At the PBEsol level, the (010) monoclinic InAl2P2As surface [Cm, No. 8] (d_slab = 10.0 Å) shows an E_vac − E_CBM of 4.50 eV.
At the HSE06 level, the (001) surface plane of monoclinic AgSbS2 (silver antimony sulfide) [P2/c, No. 13] (d_slab = 10.8 Å) shows an E_vac − E_CBM of 3.78 eV.
According to PBEsol, the (010) monoclinic CaP4 surface [P2_1/c, No. 14] (d_slab = 12.9 Å) has an E_vac − E_CBM of 3.69 eV.
According to r2SCAN, a two-dimensional structure of trigonal AsP [P3m1, No. 156] (4 layers thick) (remark: doubtful: the smearing may have much effect on the result) has an E_vac − E_CBM of 5.39 eV.
At the HSE03+SOC level, the (010) monoclinic Tl5F3Br2 surface [C2/m, No. 12] (d_slab = 4.3 Å) shows an E_vac − E_CBM of 1.90 eV.
At the PBEsol+D3(BJ) level, a two-dimensional structure of tetragonal CaHI (calcium hydride iodide) [P4/nmm, No. 129] (thickness 1 layer) shows an E_vac − E_CBM of 2.73 eV.
According to r2SCAN, the (010) surface of NbCuTe2 [P21/m] (7.5 Å film) has an E_vac − E_CBM of 4.21 eV.
According to PBEsol, the (110) monoclinic MgSbSe2Br surface [C2/m, No. 12] (d_slab = 11.3 Å) has an E_vac − E_CBM of 4.18 eV.
At the HISS level, a (100) surface slab of InP (indium(III) phosphide) (t ≈ 14 Å, outermost P atoms replaced with N) shows an E_vac − E_CBM of 4.32 eV.
At the rVV10 level, a two-dimensional structure of monoclinic VSn2PtS8 [Cm, No. 8] (thickness 1 layer) (remark: doubtful) shows an E_vac − E_CBM of 5.64 eV.
According to HISS, the (100) tetragonal MgZn2WN4 surface [I-42m, No. 121] (d_slab = 4.7 Å) has an E_vac − E_CBM of 4.84 eV.
According to r2SCAN, a two-dimensional structure of VPt2SSe5 (remark: doubtful) has an E_vac − E_CBM of 5.05 eV.
At the PBEsol level, the (11-20) surface of CdSnO3 [R3c] (5.5 Å film) shows an E_vac − E_CBM of 5.40 eV.
At the HSE06 level, the (11-20) surface of Li2CaAg2As2 [R-3m] (11.0 Å film) shows an E_vac − E_CBM of 4.09 eV.
At the MS0 level, the (11-20) rhombohedral MgBiO3 surface [R-3, No. 148] (d_slab = 8.4 Å) shows an E_vac − E_CBM of 4.71 eV.
According to r2SCAN-L, the (11-20) surface of LiCaGaF6 [P312] (5.1 Å film) has an E_vac − E_CBM of 2.59 eV.
At the HISS level, the (100) tetragonal AgZnVO4 surface [I-4, No. 82] (d_slab = 7.6 Å) shows an E_vac − E_CBM of 3.96 eV.
According to vdW-DF3-opt1, the (100) orthorhombic ordered Cd0.2Hg0.8Te surface [Imm2, No. 44] (d_slab = 9.2 Å) (remark: doubtful: the cells may differ in a second way, such as a distortion that only some of them made, so their differences needn't come from the stated change) has an E_vac − E_CBM of 4.40 eV.
According to PBEsol, the (110) tetragonal Zn2PAt surface [I-42d, No. 122] (d_slab = 4.2 Å) has an E_vac − E_CBM of 3.33 eV.
According to HSE12, a two-dimensional structure of orthorhombic copper germanate (thickness 1 layer) (remark: not the ground state) has an E_vac − E_CBM of 4.17 eV.
According to r2SCAN+D3(BJ)-ATM, the (100) surface of Ba2YTaO6 [I4/m] (11.8 Å film) has an E_vac − E_CBM of 1.93 eV.
According to LDA, the (110) tetragonal ordered HgSe0.5Te0.5 surface [I-42d, No. 122] (d_slab = 9.0 Å) has an E_vac − E_CBM of 4.76 eV.
At the HSE06 level, the (11-20) rhombohedral ordered PbSe0.4Te0.6 surface [R-3m, No. 166] (d_slab = 6.7 Å) shows an E_vac − E_CBM of 4.14 eV.
According to PBEsol, the (110) cubic LaAgInGa surface [F-43m, No. 216] (d_slab = 5.0 Å) has an E_vac − E_CBM of 3.40 eV.
At the r2SCAN level, the (010) surface of Cu2SnS3 [Imm2] (11.4 Å film) shows an E_vac − E_CBM of 4.70 eV.
At the PBEsol level, the (010) surface of AuGaTe3 [P-1] (19.2 Å film) shows an E_vac − E_CBM of 4.59 eV.
According to HISS, substitutional Se on the S site (next to 1 Mo and 2 W) in a sheet of ordered W0.5Mo0.5STe (1-in-12 replacement) (remark: doubtful) has an E_vac − E_CBM of 3.27 eV.
At the TM level, a two-dimensional structure of monoclinic ordered Hf0.6Zr0.2Ti0.2Se2 [Cm, No. 8] (2 layers thick) shows an E_vac − E_CBM of 5.23 eV.
At the TPSS level, the (010) orthorhombic ordered Mg0.5Cd0.5S surface [Pna2_1, No. 33] (d_slab = 4.1 Å) shows an E_vac − E_CBM of 3.29 eV.
According to HSE06, the (001) surface plane of cubic PdPS (palladium phosphide sulfide) [P2_13, No. 198] (d_slab = 11.6 Å) has an E_vac − E_CBM of 5.20 eV.
At the r2SCAN level, a (001) film of Ba4PbAt4 (about 11 Å thick (on the ordered crystal's own axes), with Br for the outermost At) shows an E_vac − E_CBM of 2.15 eV.
At the HSE06 level, the (010) monoclinic TlHfS2Cl surface [P2_1/m, No. 11] (d_slab = 12.8 Å) shows an E_vac − E_CBM of 4.01 eV.